Computed values

GeSc2Te4, In replacing Ge (In_Ge) in a sheet, 1 in 4
functional: GGA-PBEsol
remark: doubtful: the moment doesn't fit the electron count, so bands are partly filled on this k-mesh
net spin moment of the cell: 0.525 μB
largest spin moment on one atom: 0.085 μB

HfSSe [P3m1], Sb replacing S (Sb_S) (site 3 of 3), 1 in 12
functional: PBE+D3(BJ)
remark: doubtful
net spin moment of the cell: 0.285 μB
largest spin moment on one atom: 0.065 μB

GaTe, sheet
functional: revPBE+D3(BJ)
ionization potential: 5.13 eV

ScIn3Ga2N6 [Cm]
functional: GGA-PBEsol
mean distance from Ga to its 4 nearest neighbours: 1.998 Å

Rh3Al(0001) surface [P63/mmc], 8.6 Å film
functional: DFT-LDA
work function: 4.96 eV

CeNi2B2C [I4/mmm], (100) surface, 3.6 Å film
functional: GGA-PBEsol
surface energy: 2.25 J/m²

PtPdTe4 [P2/m], neutral vacancy on the Te sublattice (V_Te) (next to 2 Pd and 1 Pt), 24-atom cell
functional: GGA-PBEsol
mean outward shift of the defect site's first shell of neighbours: 0.059 Å
largest shift of a host atom: 0.132 Å

ThReB4 [Cmmm], W replacing Re (W_Re), 1 in 4
functional: GGA-PBEsol
density of states within about 0.4 eV of the Fermi level: 0.317 states/eV per atom

ordered Cs0.5K0.5TlO [P-1], neutral interstitial Cs (Cs_i), 36-atom cell, from the pure elements
functional: PET-OMat-S (machine-learned potential)
defect formation energy: 1.14 eV

ordered Mg0.4Hg0.2Zn0.4Te(11-20) surface [R3m], 6.8 Å film
functional: GGA-PBE
electron affinity: 3.76 eV

MgHgSe2 [R3m], As substituting for Se (next to 1 Hg and 3 Mg), 7.14% As
functional: GGA-PBE
calculated widest gap near the Fermi level: 0.269 eV
calculated gap between filled and empty levels: 0.000 eV

ordered In2.5Ga0.5As2N [P1]
functional: MACE-MPA-0 (machine-learned potential)
energy of formation: -0.10 eV per atom

TiVMnFe [P4mm]
functional: SevenNet-l3i5 (machine-learned potential)
lowest optical phonon at the zone centre (negative if imaginary): 116.1 cm⁻¹

silver tin diselenide [R-3m]
functional: GGA-PBE
density of states within about 0.4 eV of the Fermi level: 0.276 states/eV per atom

delafossite PdCoO2 [R-3m]
functional: r2SCAN meta-GGA
density of states within about 0.4 eV of the Fermi level: 0.162 states/eV per atom

ordered InP0.5As0.5(11-20) surface [R-3m], 7.8 Å film
functional: MS2
work function: 4.79 eV

PdNiGe(11-20) surface [P3m1], 4.1 Å film
functional: GGA-PBE
surface energy: 1.18 J/m²

Pt2SiGe [Pmc21], (010) surface, 12.2 Å film
functional: rev-vdW-DF2
density of states within about 0.2 eV of the Fermi level: 0.477 states/eV per atom

zinc-blende ZnS [F-43m], O substituting for S, 1 in 16
functional: GGA-PBE
substitution energy: -0.72 eV

CrB-type YSi [Cmcm], (100) surface, 6.4 Å film
functional: GGA-PBE
surface energy: 1.60 J/m²

lithium aluminide [R-3m], Hg replacing Al (Hg_Al), under +2% of biaxial strain in the (111) plane, 1 in 16
functional: GGA-PBEsol
lattice constant a: 4.558 Å
lattice constant c: 10.97 Å
mean distance from the doped site to its 8 nearest neighbours: 2.757 Å
change in volume per atom: 0.378 %

Al6AsP5 [P31m]
functional: GGA-PBE
density: 2.546 g/cm³
mean distance to the nearest neighbour: 2.391 Å
lattice constant a: 6.777 Å
lattice constant c: 6.423 Å
mean distance from P to its 4 nearest neighbours: 2.388 Å
mean distance from As to its 4 nearest neighbours: 2.464 Å

double perovskite Ba2MnMoO6 [Fm-3m], Rb replacing Ba (Rb_Ba), 12.5% Rb
functional: r2SCAN meta-GGA
remark: doubtful: the average over energy may be far from the value at the Fermi level itself, and can even change the other way
spin polarisation near the Fermi level: 94.95 %

dicobalt carbide(100) surface [Pnnm], 6.5 Å film
functional: WC
work function: 4.45 eV